{"formula": "clean GaN(0001)-2×2 with Ga adatoms", "case": "reaction NH3(g) → NH2* + H* (dissociative adsorption; NH2 goes to the Ga rest atom and H to the Ga adatom) at an adatom and the nearest rest atom (bare Ga and bare Ga), 1.05 nm² cell", "xc": "r²SCAN+rVV10", "zero-point correction to the activation barrier (from the adsorbed state) [eV]": -0.21, "zero-point correction to the transition-state energy (relative to the separated reactants) [eV]": -0.09, "zero-point correction to the adsorption energy before reaction [eV]": 0.12, "zero-point correction to the reaction energy (from the separated reactants to the product) [eV]": -0.04}
{"formula": "amorphous InGaZnO4 with 6.9 OH per nm²", "case": "reaction O-AlMeCl* + H2O → O-AlCl(OH)* + CH4 (co-reactant's ligand exchange; following O-H* + AlMe2Cl → O-AlMeCl* + CH4; the grafted Al is bonded to one O and one OH of the surface), 1.16 nm² cell", "xc": "r²SCAN+rVV10", "remark": "one patch of a glass that a learned potential made; other bonds change too", "zero-point correction to the activation barrier (from the adsorbed state) [eV]": -0.05, "zero-point correction to the transition-state energy (relative to the separated reactants) [eV]": 0.06, "zero-point correction to the reaction energy (from the separated reactants to the separated products) [eV]": 0.05}
{"formula": "Si(100)-(2×1) slab fully Br-capped at the dimers, one Br per dimer atom", "case": "etch step (*Si)2(*SiBr)SiBr + Br2(g) → (*Si)(*SiBr)SiBr2 + *SiBr (Br2 breaking the Si-Si back bond), 1.18 nm² cell", "xc": "r²SCAN+rVV10", "zero-point correction to the activation barrier (from the adsorbed state) [eV]": -0.02, "zero-point correction to the transition-state energy (relative to the separated reactants) [eV]": -0.01, "zero-point correction to the adsorption energy before reaction [eV]": 0.01, "zero-point correction to the reaction energy (from the separated reactants to the product) [eV]": 0.02}
{"formula": "otherwise H-covered Si(110)", "case": "reaction Cl* + H* → HCl(g) (recombinative desorption) at two top atoms that surface each other across a trough (Si-Cl and Ge-H), 1.25 nm² cell", "xc": "r²SCAN+rVV10", "zero-point correction to the activation barrier [eV]": -0.09, "zero-point correction to the reaction energy (to the separated products) [eV]": -0.07}
{"formula": "non-crystalline SiO2 with 4.1 F atoms per square nanometre", "case": "ligand transfer F* + SiCl4 → Cl* + SiFCl3, which hands Cl to a top Si atom (originally bonded to 3 O and 1 F), 1.45 nm² cell", "xc": "r²SCAN+rVV10", "remark": "one patch of a glass that a learned potential made", "zero-point correction to the activation barrier (from the adsorbed state) [eV]": -0.02, "zero-point correction to the transition-state energy (relative to the separated reactants) [eV]": 0.00, "zero-point correction to the adsorption energy before reaction [eV]": 0.02, "zero-point correction to the reaction energy (from the separated reactants to the separated products) [eV]": 0.00}
{"formula": "amorphous Si3N4 surface terminated with 4.3 NH2 and 4.3 NH per nm²", "case": "etch step (*N)3Si(NH2) + HF(g) + H2O(g) → (*N)2SiF(NH2) + *NH + H2O(g) (HF breaking the Si-N back bond, with H2O as the proton's relay), at the Si that starts bonded to N at 1.72, N at 1.75, N at 1.77 and N at 1.77 Å, whose 1.77 Å bond breaks, 1.16 nm² cell", "xc": "r²SCAN+rVV10", "remark": "one patch of a glass that a learned potential made; one site of one small amorphous model; the surface is metastable, as it has a lower form", "zero-point correction to the activation barrier (from the adsorbed state) [eV]": 0.01, "zero-point correction to the transition-state energy (relative to the separated reactants) [eV]": 0.21, "zero-point correction to the co-adsorption energy of both molecules before reaction [eV]": 0.20}
{"formula": "H-covered, 2×2-reconstructed In0.5Ga0.5P(001) surface", "case": "reaction InCH3(g) + H* → InH(CH3)* (insertion in a surface bond) at a surface P atom, one H on each dimer, 1.28 nm² cell", "xc": "r²SCAN+rVV10", "remark": "one random arrangement of the alloy", "zero-point correction to the activation barrier (from the adsorbed state) [eV]": -0.08, "zero-point correction to the transition-state energy (relative to the separated reactants) [eV]": -0.04, "zero-point correction to the adsorption energy before reaction [eV]": 0.04, "zero-point correction to the reaction energy (from the separated reactants to the product) [eV]": 0.02}
{"formula": "hydroxylated bixbyite In2O3(111) with 3.4 bridging OH/nm²", "case": "reaction O-H* + ZnMe2 → O-ZnMe* + CH4 (first ligand exchange), 1.78 nm² cell", "xc": "r²SCAN+rVV10", "zero-point correction to the activation barrier (from an intermediate) [eV]": -0.14, "zero-point correction to the transition-state energy (relative to the separated reactants) [eV]": -0.07, "zero-point correction to the adsorption energy before reaction [eV]": 0.03, "zero-point correction to the reaction energy (from the separated reactants to the separated products) [eV]": 0.03}